Calculated properties

Within r²SCAN on HSE06 geometries, a barium-on-hafnium substitution in monoclinic HfO2 [P21/c] (charge -1, spin 1/2, about C1 symmetry, nucleus: Hf with 7 O at 2.02 to 2.32 Å, 2.12 Å from the atom with the most spin) (remark: this charge is never the stable one; the isotropic part lacks core polarization) is found to have an A_iso(¹⁷⁷Hf) of -7.33 MHz and a dipolar ¹⁷⁷Hf hyperfine coupling constant T (A∥ = a_iso + 2T) of 1.48 MHz.
Within DFT (r2SCAN), an O atom (bonded to 1 Ga and 3 Zn; 3.74 Å from the defect) at an O vacancy (charge 0; the missing O was bonded to 2 Ga and 1 Zn; nearest metals Ga at 1.5 Å, Ga at 1.5 Å, Zn at 2.1 Å, Zn at 3.0 Å and Zn at 3.4 Å) in amorphous Ga-Zn oxide (Ga:Zn = 1:5) (remark: not checked against measurements; a learned potential made the glass; with the core hole its sign may differ) is found to have an O 1s XPS binding energy shift (initial-state approximation) referenced to the mean of all O sites in the defect-free film of 0.12 eV and an initial-state O 1s core-level shift (CLS) from the same atom's binding energy in the pristine structure of 0.04 eV.
A C atom (bonded to F and 2 C; one of 2 alike) of intact adsorbed hexafluorobutadiene on clean GaAs(110) slab (at a coverage of 0.74/nm²) was studied in r²SCAN on r²SCAN+rVV10 geometries, where its Bader effective charge of carbon in the ground state equals 0.54 e and its spread of the C 1s initial-state shifts across like atoms (highest minus lowest) equals 0.11 eV.
Within r²SCAN+rVV10//rev-vdW-DF2, the reaction CH3CH(CH3)OH* → CH3CH(CH2)OH* + H* on Mo(110) precovered with 2.3 acac per nm² (1.75 nm² cell, acac: acetylacetonate) (remark: the same calculation in rev-vdW-DF2 missed its lab check on clean surfaces' barriers; the layer has a lower arrangement that the search missed; any barrier to entering the layer is left out) is found to have a TS energy vs. gas-phase reactant of -0.05 eV.
A free-standing 0.95 nm diameter [2-1-10] nanowire of Al3Ir [P63/mmc] (20 atoms per repeat, as Al15Ir5) was studied in DFT (r2SCAN) (remark: this method missed its lab check on elements' work functions), where its electron work function equals 4.42 eV.
AlH(CH3)2 adsorbed on the CH3-precovered Al-terminated Al3Ti(110) surface (8.6 CH3/nm²) (cell cross-section 1.4 nm^2) was studied in RPBE//rev-vdW-DF2 (remark: the same calculation in rev-vdW-DF2 missed its lab check on clean surfaces; an adsorbed state may be short-lived; the layer has a lower arrangement that the search missed; the layer is metastable; it binds differently on the clean surface), where its ΔΔE_ads vs. clean surface (positive = weaker binding) equals 0.88 eV.
A Si atom (in ClH2Si; bonded to 2 H and Cl, and to O of the surface) of reacted SiH2Cl2 (split into ClH2Si (on O) and Cl (on Zn)) on hydroxylated (0001) slab of wurtzite ZnO (bridging OH: 5.6 nm⁻²) (at a coverage of 0.92/nm²) was studied in r²SCAN on r²SCAN+rVV10 geometries (remark: the slab has an unscreened polarization field; other products may be lower), where its Bader effective charge of silicon in the ground state equals 2.85 e, its Bader charge of Si with the core hole (hole charge included) equals 2.31 e and its gain in QTAIM electron population of the adsorbate due to the core hole (exaggerates the charge transfer) equals 0.34.
Within HSE06 on r²SCAN+rVV10 geometries, perovskite SrTiO3 with 2 Na for Sr and 2 Ta for Ti in 8 formula units (one quasi-random cell, stress-free, space group Cm) (remark: not checked against measurements) is found to have a computed band gap of 3.65 eV.